First-principles data

Crystal	Case	Functional	Remark	Activation barrier (from an intermediate) [eV]	Transition-state energy (relative to the separated reactants) [eV]	Reverse barrier (from the adsorbed products) [eV]	Overall barrier (largest rise from any state to a later one, desorption included) [eV]
α-cristobalite SiO2(101) with single silanols (one OH per surface Si) at 4.9 per nm²	reaction O-H* + SiMe3(NMe2) + H2O → O-SiMe3* + HNMe2 + H2O (first ligand exchange), 1.63 nm² simulation cell	ωB97M-V//r2SCAN+rVV10 with a CCSD(T) cluster correction	r2SCAN+rVV10 missed its lab check on barriers; a lower path may exist	0.49	-1.10	0.92	1.01